MgCN2 [P63/mmc] by r²SCAN -> formation energy per atom -0.75 eV per atom [lab value: MgCN2 (R-3m): formation enthalpy -60.3 kcal/mol, or -0.654 eV/atom (298 K)]
In2ZnSe3S [P1], valence-band holes by HSE06 + spin-orbit coupling -> max. power factor/τ (T = 300 K) 8.6 ×10¹⁰ W/(m K² s), max. power factor/τ (T = 600 K) 29 ×10¹⁰ W/(m K² s), max. power factor/τ (T = 900 K) 51 ×10¹⁰ W/(m K² s)
SrPdCd2 [Cmcm] by r²SCAN -> per cent change in a-axis length for a unit-cell volume change of 1 per cent 0.20, axial strain εb (%) at a volume strain of 1% 0.51, per cent change in c-axis length for a unit-cell volume change of 1 per cent 0.29
MnZnTeO6 [P-31c], T/K = 300 by r²SCAN+U -> a-axis phonon thermal conductivity κph 10 W/(m K), phonon thermal conductivity along b 10 W/(m K), lattice part of the thermal conductivity along c 5.0 W/(m K)
CdZnTe2 [P3m1] by HSE06 + spin-orbit coupling -> relaxation-time-normalized electrical conductivity of the undoped crystal at 900 K 0.00060 ×10¹⁸ per Ω m s
AlLiK2P2 [Ibam] by r²SCAN -> mean atomic volume 23.0 Å³/atom
MoVO5 [P4/n] by r²SCAN+U+rVV10 -> heat capacity per unit mass at constant volume and 298 K 0.553 J/g·K
thortveitite-type In2Si2O7, Si 2p3/2 level by HSE -> core-level-to-VBM binding energy difference 98.30 eV
Tl3VO4 [Imm2] by r²SCAN -> vibrational frequency with the highest IR intensity 726 1/cm, absolute infrared intensity of the most intense band 2340 km/mol, total integrated IR intensity 7458 km/mol, highest longitudinal-optic (LO) polar mode frequency 845 1/cm
ZnSeO3 [Pnma], holes by r²SCAN + spin-orbit coupling -> thermoelectric power (TEP) at 600 K with doping of 1e+18 per cubic centimetre 786 uV/K, thermoelectric power (TEP) at 600 K with doping of 1e+19 per cubic centimetre 588 uV/K, thermoelectric power (TEP) at 600 K with doping of 1e+20 per cubic centimetre 391 uV/K, thermoelectric power (TEP) at 600 K with doping of 1e+21 per cubic centimetre 206 uV/K
TiAg2BaS4 [I222], conduction electrons by HSE06 + spin-orbit coupling -> thermoelectric power (TEP) at 900 K with doping of 1e+18 per cubic centimetre -718 uV/K, thermoelectric power (TEP) at 900 K with doping of 1e+19 per cubic centimetre -532 uV/K, thermoelectric power (TEP) at 900 K with doping of 1e+20 per cubic centimetre -337 uV/K, thermoelectric power (TEP) at 900 K with doping of 1e+21 per cubic centimetre -165 uV/K
WIn6O12 [R-3] by r²SCAN -> rms vibrational amplitude of indium along a single axis at T = 0 K 0.034 angstrom, rms vibrational amplitude of tungsten along a single axis at T = 0 K 0.027 angstrom, rms vibrational amplitude of oxygen along a single axis at T = 0 K 0.056 angstrom
Mg8LaCa3 [R3m] by r²SCAN -> unscreened plasma energy ħω_pl 3.2 eV, square root of the mean-square Fermi velocity 0.42 ×10⁶ m/s, electron–phonon coupling-weighted log-average phonon energy ħω_log 15 meV, α²F(ω)/ω-weighted RMS phonon energy 18 meV, λ⟨ω²⟩ 91 meV², energy below which phonons contribute 50% of the EPC constant λ 17 meV
PdK2Br4 [P4/mmm], conduction electrons by r²SCAN + spin-orbit coupling -> thermoelectric power (TEP) at room temperature with doping of 1e+18 per cubic centimetre -522 uV/K, thermoelectric power (TEP) at room temperature with doping of 1e+19 per cubic centimetre -326 uV/K, thermoelectric power (TEP) at room temperature with doping of 1e+20 per cubic centimetre -148 uV/K, thermoelectric power (TEP) at room temperature with doping of 1e+21 per cubic centimetre -40 uV/K
Sb2TeSe2 [R3m] by r²SCAN+rVV10 and r²SCAN (remark: signs depend on the cell's orientation) -> piezoelectric strain tensor component d15 -45.2 pC/N, piezoelectric strain tensor component d22 27.1 pC/N, piezoelectric strain tensor component d31 1.7 pC/N, piezoelectric strain tensor component d33 -17.4 pC/N
ordered Ba0.75Sr0.25Te [Cmmm] by r²SCAN+rVV10 (remark: without LO-TO splitting) -> ω_max(Γ) 126 1/cm
Ba3Si6O9N4 [P3] by r²SCAN -> vibrational free energy F_vib at T = 50 K 90 meV atom⁻¹, vibrational free energy F_vib at T = 100 K 88 meV atom⁻¹, vibrational free energy F_vib at T = 200 K 80 meV atom⁻¹, vibrational free energy F_vib at T = 298 K 65 meV atom⁻¹, vibrational free energy F_vib at T = 600 K -11 meV atom⁻¹, vibrational free energy F_vib at T = 1000 K -163 meV atom⁻¹
Fe(TeO3)F [P21/c] by r²SCAN+U and HSE06 -> vibrational frequency with the highest IR intensity 583 1/cm, absolute infrared intensity of the most intense band 1108 km/mol, total integrated IR intensity 5113 km/mol, highest longitudinal-optic (LO) polar mode frequency 794 1/cm
vacancy-ordered double perovskite Cs2TeBr6 [Fm-3m] by r²SCAN+rVV10 (remark: without LO-TO splitting) -> ω_max(Γ) 190 1/cm
V2Sr2O7 [C2/m] by r²SCAN -> per cent change in a-axis length for a unit-cell volume change of 1 per cent 0.09, axial strain εb (%) at a volume strain of 1% 0.61, per cent change in c-axis length for a unit-cell volume change of 1 per cent 0.36
LBO (LiB3O5), T/K = 600 by r²SCAN -> a-axis phonon thermal conductivity κph 2.9 W/(m K), phonon thermal conductivity along b 2.9 W/(m K), lattice part of the thermal conductivity along c 4.2 W/(m K)
skutterudite Os4ThAs12 by r²SCAN -> minimum osmium–arsenic bond distance d_min 2.45 angstrom, minimum thorium–arsenic bond distance d_min 3.23 angstrom
BaAuSn3 [I4mm] by r²SCAN -> unscreened plasma energy ħω_pl 4.5 eV, square root of the mean-square Fermi velocity 0.98 ×10⁶ m/s, electron–phonon coupling-weighted log-average phonon energy ħω_log 8.6 meV, α²F(ω)/ω-weighted RMS phonon energy 11 meV, λ⟨ω²⟩ 38 meV², energy below which phonons contribute 50% of the EPC constant λ 8.5 meV
MoMg3N4 [Pmn2_1] by r²SCAN -> rms vibrational amplitude of magnesium along a single axis at T = 298 K 0.078 angstrom, rms vibrational amplitude of molybdenum along a single axis at T = 298 K 0.058 angstrom, rms vibrational amplitude of nitrogen along a single axis at T = 298 K 0.075 angstrom